First-principles data

We ran r2SCAN meta-GGA on ZrTa3Si3Ge in Pm and found that its electronic DOS in a window of about ±0.2 eV centered on the Fermi energy is 0.489 states/eV per atom.